Calculated properties

compound; system; method; remark; result
reaction Me-amd* + HI* → HMe-amd* + I* on Ru(0001); HMe-amd: N,N'-dimethylacetamidine, Me-amd: N,N'-dimethylacetamidinate; harmonic transition-state theory on rev-vdW-DF2; this method missed its lab check on barriers; "log10 of the forward rate coefficient in s⁻¹ per surface site at 200 °C, for unit coverages of the reactants 9.8; log10 of the forward rate coefficient in s⁻¹ per surface site at 300 °C, for unit coverages of the reactants 10.1; log10 of the forward rate coefficient in s⁻¹ per surface site at 400 °C, for unit coverages of the reactants 10.2; common logarithm of the rate constant of the back reaction in s⁻¹ per site, at 300 °C and unit coverages -4.5"
dissociation of adsorbed BHOC(CH3)(CHC(CH3)(O)) into adsorbed BOC(CH3)(CHC(CH3)(O)) and an adsorbed H atom on the (211) surface of Rh; -; harmonic transition-state theory on rev-vdW-DF2; "this method missed its lab check on barriers; a bond is so stretched that an adsorbate may be little more than its pieces"; "log10 k_fwd (s⁻¹) at 200 °C 12.8; log10 k_fwd (s⁻¹) at 300 °C 12.8; log10 k_fwd (s⁻¹) at 400 °C 12.8"